Calculated properties

We ran r²SCAN+U+rVV10 shifted to the HSE06 gap on triclinic Ag1 Co1 F6 [P1̄, No. 2] and found that its calculated absorption onset energy minus bandgap is 0.00 eV, its absorption threshold for vertical transitions at α = 10 μm⁻¹ is 2.38 eV, its direct-transition absorption coefficient α(589 nm) is 0.00 per μm and its ideal solar cell efficiency for a 0.5 μm thick absorber with direct absorption only is 17.7 %. When monoclinic Ca1 Np1 O4 [C2/m, No. 12] is calculated with r²SCAN shifted to the HSE06 gap, the calculated absorption onset energy minus bandgap is 0.24 eV, the absorption threshold for vertical transitions at α = 10 μm⁻¹ is 2.71 eV, the direct-transition absorption coefficient α(589 nm) is 0.00 per μm and the ideal solar cell efficiency for a 0.5 μm thick absorber with direct absorption only is 8.2 %. We ran r²SCAN+rVV10 shifted to the HSE06 gap on monoclinic Ag1 Br4 K1 [C2/c, No. 15] and found that its calculated absorption onset energy minus bandgap is 0.02 eV, its absorption threshold for vertical transitions at α = 10 μm⁻¹ is 1.50 eV, its direct-transition absorption coefficient α(589 nm) is 41 per μm and its ideal solar cell efficiency for a 0.5 μm thick absorber with direct absorption only is 32.5 %. When tetragonal O1 Po1 Zr1 [P4/nmm, No. 129] is calculated with r²SCAN+rVV10 shifted to the HSE06 gap, the calculated absorption onset energy minus bandgap is 0.48 eV, the absorption threshold for vertical transitions at α = 10 μm⁻¹ is 1.63 eV, the direct-transition absorption coefficient α(589 nm) is 23 per μm and the ideal solar cell efficiency for a 0.5 μm thick absorber with direct absorption only is 17.8 %. When rhombohedral Ag1 I1 Ni2 O6 [R3, No. 146] is calculated with r²SCAN+U shifted to the HSE06 gap, the calculated absorption onset energy minus bandgap is 0.50 eV, the absorption threshold for vertical transitions at α = 10 μm⁻¹ is 3.10 eV, the direct-transition absorption coefficient α(589 nm) is 0.20 per μm and the ideal solar cell efficiency for a 0.5 μm thick absorber with direct absorption only is 12.6 %. We ran r²SCAN+rVV10 shifted to the HSE06 gap on CdGaSbTe [R3m] and found that its calculated absorption onset energy minus bandgap is 0.07 eV, its absorption threshold for vertical transitions at α = 10 μm⁻¹ is 2.10 eV, its direct-transition absorption coefficient α(589 nm) is 10 per μm and its ideal solar cell efficiency for a 0.5 μm thick absorber with direct absorption only is 21.3 %. We ran r²SCAN shifted to the HSE06 gap on orthorhombic Cr1 Li1 S4 Sn1 [Imma, No. 74] and found that its calculated absorption onset energy minus bandgap is 0.40 eV, its absorption threshold for vertical transitions at α = 10 μm⁻¹ is 2.86 eV, its direct-transition absorption coefficient α(589 nm) is 0.71 per μm and its ideal solar cell efficiency for a 0.5 μm thick absorber with direct absorption only is 16.9 %. When orthorhombic Ag3 P1 S4 [Pmn2₁, No. 31] is calculated with r²SCAN shifted to the HSE06 gap, the calculated absorption onset energy minus bandgap is 0.43 eV, the absorption threshold for vertical transitions at α = 10 μm⁻¹ is 3.56 eV, the direct-transition absorption coefficient α(589 nm) is 0.00 per μm and the ideal solar cell efficiency for a 0.5 μm thick absorber with direct absorption only is 7.8 %. When triclinic C₂₂H₁₈Cu₄I₄N₄S₂ [P1̄, No. 2] is calculated with r²SCAN+rVV10 shifted to the HSE06 gap, the calculated absorption onset energy minus bandgap is 0.30 eV, the absorption threshold for vertical transitions at α = 10 μm⁻¹ is 2.84 eV, the direct-transition absorption coefficient α(589 nm) is 0.00 per μm and the ideal solar cell efficiency for a 0.5 μm thick absorber with direct absorption only is 11.5 %. We ran r²SCAN+rVV10 shifted to the HSE06 gap on monoclinic C₉H₇ClN₂S₂ [P2₁, No. 4] and found that its calculated absorption onset energy minus bandgap is 0.02 eV, its absorption threshold for vertical transitions at α = 10 μm⁻¹ is 2.52 eV, its direct-transition absorption coefficient α(589 nm) is 0.00 per μm and its ideal solar cell efficiency for a 0.5 μm thick absorber with direct absorption only is 11.6 %. When monoclinic Ba2 In1 La1 Se4 [P2/m, No. 10] is calculated with r²SCAN+rVV10 shifted to the HSE06 gap, the calculated absorption onset energy minus bandgap is 1.31 eV, the absorption threshold for vertical transitions at α = 10 μm⁻¹ is 2.37 eV, the direct-transition absorption coefficient α(589 nm) is 4.8 per μm and the ideal solar cell efficiency for a 0.5 μm thick absorber with direct absorption only is 5.0 %. When wolframite-type MnMoO₄ is calculated with r²SCAN+U shifted to the HSE06 gap, the calculated absorption onset energy minus bandgap is 0.16 eV, the absorption threshold for vertical transitions at α = 10 μm⁻¹ is 2.84 eV, the direct-transition absorption coefficient α(589 nm) is 0.00 per μm and the ideal solar cell efficiency for a 0.5 μm thick absorber with direct absorption only is 8.4 %. We ran r²SCAN shifted to the HSE06 gap on orthorhombic At2 Bi3 Li1 O4 [Amm2, No. 38] and found that its calculated absorption onset energy minus bandgap is 0.62 eV, its absorption threshold for vertical transitions at α = 10 μm⁻¹ is 2.79 eV, its direct-transition absorption coefficient α(589 nm) is 0.00 per μm and its ideal solar cell efficiency for a 0.5 μm thick absorber with direct absorption only is 10.0 %. When monoclinic La1 Na3 Np2 Se6 [C2/m, No. 12] is calculated with r²SCAN+rVV10 shifted to the HSE06 gap, the calculated absorption onset energy minus bandgap is 0.48 eV, the absorption threshold for vertical transitions at α = 10 μm⁻¹ is 2.25 eV, the direct-transition absorption coefficient α(589 nm) is 7.3 per μm and the ideal solar cell efficiency for a 0.5 μm thick absorber with direct absorption only is 16.8 %. When monoclinic H1 Mn1 O10 P3 Rb1 [C2/c, No. 15] is calculated with r²SCAN+U shifted to the HSE06 gap, the calculated absorption onset energy minus bandgap is 0.41 eV, the absorption threshold for vertical transitions at α = 10 μm⁻¹ is 6.50 eV, the direct-transition absorption coefficient α(589 nm) is 0.00 per μm and the ideal solar cell efficiency for a 0.5 μm thick absorber with direct absorption only is 4.4 %. We ran r²SCAN shifted to the HSE06 gap on monoclinic Mn2 Nb1 P12 [C2/c, No. 15] and found that its calculated absorption onset energy minus bandgap is 0.29 eV, its absorption threshold for vertical transitions at α = 10 μm⁻¹ is 1.60 eV, its direct-transition absorption coefficient α(589 nm) is 13 per μm and its ideal solar cell efficiency for a 0.5 μm thick absorber with direct absorption only is 23.9 %.